Compound & Symmetry & System & Functional & Remark & Result \\
\hline
baddeleyite-type HfO$_2$ & - & Cu substitutional on Hf, charge state -2, 1 unpaired electron, off-centre Cu, no phonon scattering by free carriers, 1×10^20 cm^-3 defects, averaged over crystal directions & PBEsol (partly with r²SCAN force constants) + T-matrix and Boltzmann transport & the same calculation in r2SCAN missed its lab check on dopants that give free carriers; the defect's scattering is probably a little low; leaves out scattering by the defect's spin or reorientation; the host's anharmonic force constants fit less well than usual & LTC at 300 K with the defect modelled solely by changes in interatomic force constants 9.72 W m-1 K-1 \\
zincblende AlP & F$\bar{4}$3m, cubic & Cr substitutional on Al, q = +1, S = 2/2, without phonon–carrier scattering, n$_{def}$ = 1×10²⁰ cm⁻³ & r²SCAN + T-matrix and Boltzmann transport & this method missed its lab check on dopants that give free carriers; the defect's scattering is probably a little low; leaves out scattering by the defect's spin or reorientation & κ$_{lat}$ at 300 K with boundary scattering (L = 20 nm) 11.6 W m-1 K-1; κ$_{lat}$ at 300 K with boundary scattering (L = 100 nm) 25.0 W m-1 K-1; κ$_{lat}$ at 300 K with boundary scattering (L = 1000 nm) 45.9 W m-1 K-1 \\
Ga1 In1 O4 Zn1 & R3m, rhombohedral & Br substitutional on O, 1 × 10²⁰ cm⁻³ defects of charge +1 on oxygen sites surrounded by 1 Ga and 3 Zn, ordered structural model, phonon scattering by carriers ignored, mean over crystal directions & r²SCAN + T-matrix and Boltzmann transport & this method missed its lab check on dopants that give free carriers; the defect's scattering is probably a little low; the real, disordered material conducts heat much less well & κ$_{lat}$ at 300 K with boundary scattering (L = 20 nm) 4.83 W m-1 K-1; κ$_{lat}$ at 300 K with boundary scattering (L = 100 nm) 7.80 W m-1 K-1; κ$_{lat}$ at 300 K with boundary scattering (L = 1000 nm) 12.6 W m-1 K-1 \\
bixbyite In$_2$O$_3$ & Ia$\bar{3}$, cubic & Na substitutional on In, In(C2) site, q = -2, without phonon-carrier scattering, n$_{def}$ = 1e20 cm⁻³ & r²SCAN + T-matrix and Boltzmann transport & this method missed its lab check on dopants that give free carriers; the defect's scattering is probably a little low; the change in the bonds probably reaches beyond the atoms calculated & LTC at 300 K with the defect modelled solely by changes in interatomic force constants 11.7 W m-1 K-1 \\